Computed values

## H2S adsorbed on bare TiN(100), coverage 0.86 per nm², intact
rev-vdW-DF2 results
remark: the program warned about an electronic state
closest bonding distance of adsorbate S to surface Ti: 2.70 Å